DFT results

- methylated a-SiO2 (SiOCH model) with 2.8 Si-CH3 and 1.4 OH per nm², reaction C2F3O2* + H2 → CF3COOH + H* at a full inhibitor layer of CF3COOH (bound by CF3COOH + OH* → C2O2F3* + H2O; 0.7 per nm²), in-plane cell area 1.45 nm²: r2SCAN+rVV10 (remark: one patch of a glass that a learned potential made; the slab may have a lower form) Bader charge of the reacting Si atom at the transition state 3.30 e